| formula | system | method | remark | lattice thermal conductivity at 300 K (with only the defect's mass change) [W/(m K)] | lattice thermal conductivity at 300 K (with only the defect's force-constant change) [W/(m K)] |
|---|---|---|---|---|---|
| 3C-silicon carbide | C-site Zr (Zr_C), uncharged, Zr shifted off its lattice site, akin to an interstitial next to a vacancy, 1E20 defects per cm³ | PBEsol (partly with r2SCAN force constants) + T-matrix and Boltzmann transport | the same calculation in r2SCAN missed its lab check; may not be converged in the phonon mesh; from a small supercell, whose images affect the defect strongly | 199 | 168 |